Calculated properties

When the reaction GeH4(g) → GeH3* + H* (dissociative adsorption; GeH3 goes to the In atom and H to the As atom) at two bonded surface atoms (bare In and bare As) on clean InAs(110) (1.57 nm² cell) is calculated with RPBE//r2SCAN+rVV10 (remark: not checked against measurements), the adsorption energy before reaction (negative if bound) is 0.11 eV, the energy of reaction, from isolated reactants to product is 0.41 eV and the reaction energy at the most stable site found, from separated reactants to product is 0.01 eV. We ran HSE06-D3(BJ)//r2SCAN+rVV10 with a ωB97M-V cluster correction on the reaction H* + Br* → HBr(g) (recombinative desorption) at the two atoms of one dimer (Ge-H and Sn-Br) on otherwise H-covered Ge(001)-2×1 (2.56 nm² cell) (remark: r2SCAN+rVV10 missed its lab check on barriers; no saddle was found) and found that its activation energy barrier (Ea) is 2.24 eV. When a shorted capacitor of tetragonal (P4mm) PbTiO3 (001) between Au(001) electrodes (17 cation planes thick, ending in TiO2, fcc Au strained to fit the film, abrupt single-domain model) is calculated with r2SCAN+rVV10 (remark: not checked against measurements; the electrode is strained by up to 5.7%; sensitive to the k-mesh; a band edge is near the Fermi level in r2SCAN+rVV10, so carriers may spill into the film), the electric field across the film thickness (negative when opposing the polarisation) is -2.8 MV/cm. We ran LAK on r2SCAN geometries on a Ga atom (bonded to 4 O; 2.21 Å from the defect) at an O vacancy with one H 3.4 Å away (charge -1; as H on metal; the missing O was bonded to 3 In and 1 Ga; the metals nearest to the vacant site are Ga at 1.5 Å, Zn at 1.9 Å, Ga at 2.2 Å, Zn at 3.2 Å and Ga at 3.3 Å) in amorphous InGaZnO4 (remark: such values missed their lab check; a learned potential made the glass; metals trap two of the electrons, and in HSE06 such forms are almost never as stable as charge +1) and found that its NQCC C_Q for Ga-71 is 24.5 MHz.